DFT (r2SCAN) predicts that F trapped at a vacancy of Mo in CMo (P-6m2) (F with 5 Mo and 4 C neighbors, host C shifted to off-lattice positions) has a F Bader charge of -0.77 e and a V_Bader(F) of 9.1 Å³.

r2SCAN on r2SCAN+rVV10 geometries gives an F atom (in ClF2; bonded to Cl, and to Zn of the surface) of reacted ClF3 (split into ClF2 (on O and Zn) and F (on Zn)) on bare wurtzite ZnO(10-10) (coverage 0.75 per nm²) (remark: other products may be lower; less sure, as electrons probably drifted into a level that the hole pulls down) a Bader charge on core-ionised F, counting the hole's positive charge of 0.01 e and a Bader electrons gained by the adsorbate upon core-hole creation (overestimates the charge transfer) of 0.35.

r2SCAN on r2SCAN+rVV10 geometries gives an F atom (bonded to 2 Hf of the surface) of the adsorbed product of the step WF6 → WF5* + F* on HfO2(-111) (monoclinic, clean surface) (θ = 0.76 nm⁻²) (remark: the product may have lower forms) a Bader effective charge of fluorine in the ground state of -0.77 e, a Bader charge on core-ionised F, counting the hole's positive charge of -0.02 e and a Bader electrons gained by the adsorbate upon core-hole creation (overestimates the charge transfer) of 0.20.

r2SCAN on r2SCAN+rVV10 geometries predicts that an F atom (bonded to As of the surface) of reacted SF6 (split into F3S (with no bond to the surface), F (on In), F (on As) and F (on Ga)) on pristine In0.5Ga0.5As(110) (θ = 0.69 nm⁻²) (remark: the alloy is an ordered stand-in; other products may be lower) has a Bader effective charge of fluorine in the ground state of -0.68 e, a Bader charge on core-ionised F, counting the hole's positive charge of 0.00 e and a Bader electrons gained by the adsorbate upon core-hole creation (overestimates the charge transfer) of 0.30.

DFT (r2SCAN) gives Y on Ca's site next to a vacancy of Ca in CaF2 (Fm-3m) (charge -1, atom: F with 1 Y at 2.18 Å and 2 Ca at 2.32 Å, 2.2 Å from the defect) a ground-state partial charge on fluorine from Bader analysis of -0.81 e and a Δq_Bader(F) relative to the pristine bulk of 0.04 e.

r2SCAN on r2SCAN+rVV10 geometries predicts that an F atom (in F3W; bonded to W; one of 2 alike) of the adsorbed product of the step WF5* → WF4* + F* (earlier: WF6 dissociates at its bond to F) on clean β-Si3N4(0001) surface (θ = 0.67 nm⁻²) (remark: the surface is metastable, as it has a lower form; the product may have lower forms) has a Bader effective charge of fluorine in the ground state of -0.58 e.